DFT results

1. Ge2Nb2N5 in P-3m1: r2SCAN meta-GGA formation energy from the elements -0.7 eV atom⁻¹
2. Ir2Ba3O9 in P63/mmc: HSE06 hybrid DFT (remark: the magnetic order is undecided) net magnetic moment μ 0.0 μB/atom